* LuBiO4 (space group I41/amd): HSE06 (remark: doubtful: the cell is unstable against strain in DFT) bulk elastic modulus 127 GPa
* ZrMnPt2 (space group P4/mmm): PBEsol bulk elastic modulus 209 GPa
* CuH (space group Fm-3m): AM05 bulk elastic modulus 158 GPa [observed: CuH (P63mc): bulk modulus 72.5 GPa (298 K, DAC XRD compression)]
* LiCd2GaTe4 (space group I-4): MACE-MPA-0 (machine-learned potential) bulk elastic modulus 29 GPa
* TiNb (space group Pmmn): PBEsol bulk elastic modulus 140 GPa
* Ni7Pd2 (space group P-62m): PET-OMat-S (machine-learned potential) bulk elastic modulus 183 GPa
* ordered Mg0.25Hg0.75Te (space group P-4m2): PBEsol bulk elastic modulus 40 GPa
* Y4TiP5 (space group I4/m): PET-OMat-S (machine-learned potential) bulk elastic modulus 90 GPa